DFT results

Ru3Ni (Cmc21)
functional: PBE
average DOS within approximately ±0.2 eV of the Fermi level: 1.090 states/eV per atom

WC-type chromium monocarbide (P$\bar{6}$m2)
functional: rSCAN
average DOS within approximately ±0.2 eV of the Fermi level: 0.300 states/eV per atom
Fermi velocity averaged over the Fermi surface: 3.758 10⁵ m/s

VTaC$_2$ (R$\bar{3}$m), +2.25% uniaxial strain along [0001], other dimensions held
functional: TPSS
average DOS within approximately ±0.2 eV of the Fermi level: 0.419 states/eV per atom
Fermi velocity averaged over the Fermi surface: 4.836 10⁵ m/s
strain-induced change in total energy: 8.152 meV atom⁻¹
axial stress under uniaxial loading (tensile positive): 12.10 GPa

NaGaSe$_2$ (P$\bar{6}$m2), on the lattice of InGaSe2
functional: LAK
average DOS within approximately ±0.2 eV of the Fermi level: 0.587 states/eV per atom

PbNbO3 (Pm-3m)
functional: PBEsol
average DOS within approximately ±0.2 eV of the Fermi level: 0.389 states/eV per atom

LiAgCuTe$_2$ (C2/m)
functional: PBEsol
average DOS within approximately ±0.2 eV of the Fermi level: 0.353 states/eV per atom

Hf5TaC4 (P-3m1)
functional: WC
remark: doubtful: the k-mesh, or the interpolation on it, may be too coarse
average DOS within approximately ±0.2 eV of the Fermi level: 0.357 states/eV per atom

Heusler LiIrGa$_2$
functional: r²SCAN+SOC
average DOS within approximately ±0.2 eV of the Fermi level: 0.362 states/eV per atom
Fermi velocity averaged over the Fermi surface: 8.139 10⁵ m/s

Pt$_2$Si$_3$ (P6$_3$/mmc), +2.4% biaxial strain in the (0001) plane
functional: PBE
average DOS within approximately ±0.2 eV of the Fermi level: 0.323 states/eV per atom
strain-induced change in total energy: 17.57 meV atom⁻¹
mean in-plane normal stress in the tension-positive convention: 6.926 GPa

RuCoSi$_4$ (P4/mmm)
functional: PBE
average DOS within approximately ±0.2 eV of the Fermi level: 0.440 states/eV per atom

PrN (Fm-3m)
functional: LDA
average DOS within approximately ±0.2 eV of the Fermi level: 3.377 states/eV per atom
Fermi velocity averaged over the Fermi surface: 0.426 10⁵ m/s
spin polarization near the Fermi level: 99.23 %
largest local magnetic moment (spin contribution): 2.273 Bohr magnetons

ZrSi$_4$CGe$_4$ (R3m), at 3 GPa
functional: vdW-DF2
average DOS within approximately ±0.2 eV of the Fermi level: 0.503 states/eV per atom

Pb2Cd2SeTe3 (Pmmm)
functional: PBE
remark: doubtful
average DOS within approximately ±0.2 eV of the Fermi level: 0.210 states/eV per atom

Pd$_4$Se (P$\bar{4}$2$_1$c), +1% biaxial strain in the (001) plane
functional: LDA (VWN)
average DOS within approximately ±0.2 eV of the Fermi level: 0.487 states/eV per atom

hexagonal hafnium diboride, -0.8% uniaxial strain along [0001]
functional: optB88-vdW
average DOS within approximately ±0.2 eV of the Fermi level: 0.102 states/eV per atom
strain-induced change in total energy: 0.791 meV atom⁻¹
axial stress under uniaxial loading (tensile positive): -3.208 GPa

ZrMoS$_4$ (P$\bar{6}$m2)
functional: LDA
remark: doubtful
average DOS within approximately ±0.2 eV of the Fermi level: 0.197 states/eV per atom